Task: estimate the DFT-r2SCAN result for Ga₃BN₄ [No. 8].
Answer: nearest neighbours (B–N) 1.59 Å and nearest neighbours (Ga–N) 1.86 Å

Q: What does PBE0 give for a hafnium-on-aluminum substitution adjacent to the aluminum vacancy (Hf_Al–V_Al) in θ-Al₂O₃?
A: The transition level above valence band (+1/0) is 1.30 eV, the transition level above valence band (0/-1) is 1.73 eV and the transition level above valence band (-1/-2) is 2.34 eV.

Q: What does r²SCAN with HSE06 band edges give for a strontium self-interstitial (Srᵢ) in SrLa₂O₄ [No. 227] (at the chemical potential limit most favorable to the defect) (remark: further charges may be stable)?
A: The formation energy with Fermi level in mid gap is -1.34 eV.

Task: estimate the r²SCAN with HSE06 band edges result for F on O's site in Li2W2O7 [P-1] (site 2i at 0.08 0.71 0.87).
Answer: transition level above valence band (+1/0) 3.74 eV and transition level below conduction band (+1/0) 1.37 eV